DFT results

SevenNet-l3i5 (machine-learned potential) run on V2ScB6(10-10) [No. 191], 13.6 Å film finished: surface energy per unit area = 3.2 J m⁻²
PBEsol+DMFT run on Ta2O5 [Pmmn], Cr substituting for Ta, 25% Cr finished: maximum dynamically screened moment of a d shell in the paramagnetic state = 0.997 μB, max. d-shell μ_inst = 1.796 μB
GGA-PBEsol run on α-copper(II) orthovanadate [No. 2], Si substituting for vanadium, 1 in 4 (remark: doubtful: the moment doesn't fit the electron count, so bands are partly filled on this k-mesh) finished: electronic DOS in a window of about ±0.4 eV centered on the Fermi energy = 0.319 states/eV per atom, near-EF spin polarization = -14.18 %, total spin magnetic moment of the cell = 2.849 μB, maximum spin magnetic moment on a single atom = 0.541 μB
r²SCAN+SOC run on Zn4Pt2Ba [No. 136], Au substituting for Pt, 1 in 8 finished: ΔE_sub = 0.5 eV
r²SCAN run on Co6CuPd [Pmm2] finished: cell volume per atom = 11 A^3/atom
r²SCAN+D3(BJ)+SOC run on ZnCuRhHf [No. 216], Ti substituting for Hf, 1 in 8 (remark: doubtful: it includes the strain energy of another functional's geometry) finished: ΔE_sub = 0.1 eV
r²SCAN+rVV10 run on SnTeS4, Bi substituting for Sn in a sheet, 1 in 12 finished: maximum spin magnetic moment on a single atom = 0.053 μB
r²SCAN+rVV10+SOC run on Re2Mo2S5TeSe2 [No. 6] (remark: doubtful: it includes the strain energy of another functional's geometry) finished: energy of mixing ΔE_mix (reference states: Mo2Re2S5Te3 and Mo2Re2S5Se3, both in space group Pm) = 11.76 meV/atom
HSE run on InSr2KBr6 [No. 146] finished: unit-cell parameter a = 8.118 Å, c lattice constant = 20.80 Å
r²SCAN run on IrPtBaGe2 [No. 119], neutral native Ir interstitial, 25-atom cell, from the pure elements (remark: doubtful: it includes the strain energy of another functional's geometry) finished: E_form = 1.9 eV
r²SCAN+SOC run on Ga2Pt9Ta [No. 123], Si substituting for Ga, 1 in 8 (remark: doubtful: it includes the strain energy of another functional's geometry) finished: ΔE_sub = 0.5 eV
r²SCAN run on PtGeTe [P213], (001) surface, 15.6 Å film finished: surface energy per unit area = 0.8 J m⁻²
HSE run on fluorite-type nickel disilicide, Ti substituting for Si, 1 in 16 finished: electronic DOS in a window of about ±0.4 eV centered on the Fermi energy = 0.230 states/eV per atom
vdW-DF3-opt2 run on K2Hg2AsSb [P3m1], (11-20) surface, 9.3 Å film finished: electron affinity = 3.4 eV
HSE run on Al2Pd3Hf(10-10) [No. 164], 7.7 Å film (remark: doubtful: it includes the strain energy of another functional's geometry) finished: surface energy per unit area = 1.7 J m⁻²
SevenNet-0 (machine-learned potential) run on Ni2Zr5 [No. 15] finished: E_f = -0.2 eV per atom
WC run on stannite copper cadmium tin sulphide [No. 121], As substituting for Cd, 1 in 4 finished: theoretical ε(lowest unoccupied) − ε(highest occupied) = 0.000 eV
r²SCAN run on TiIrCuAl [F-43m] finished: unit-cell parameter a = 6.061 Å
DFT-LDA run on SnZrS4 [No. 74] finished: theoretical Eg^dir = 0.228 eV
GGA-PBEsol run on In7TiAs5Sb3 [No. 8], far pair (remark: doubtful: the moment doesn't fit the electron count, so bands are partly filled on this k-mesh) finished: total spin magnetic moment of the cell = 1.778 μB, maximum spin magnetic moment on a single atom = 0.664 μB
HSE run on La2Rh4ZnGa3 [P-4m2], neutral Rh vacancy (site 2 of 3), 30-atom cell finished: electronic DOS in a window of about ±0.4 eV centered on the Fermi energy = 0.444 states/eV per atom
GGA-PBEsol run on CuAl7 [Fm-3m], neutral Cu-on-Al antisite (next to 10 Al and 2 Cu), 64-atom cell, Al-rich finished: E_form = 0.0 eV
HSE run on Mg2BaS3 [No. 71] finished: unit-cell parameter a = 4.092 Å, unit-cell parameter b = 5.203 Å, c lattice constant = 12.98 Å, D_calc = 3.390 g/cm^3, mean nearest-neighbor separation = 2.617 Å, smallest interatomic separation = 2.468 Å
HSE run on ordered MgIn4.5Ga0.5 [No. 123], neutral native Mg interstitial, 24-atom cell, from the pure elements (remark: doubtful: it includes the strain energy of another functional's geometry) finished: E_form = 0.1 eV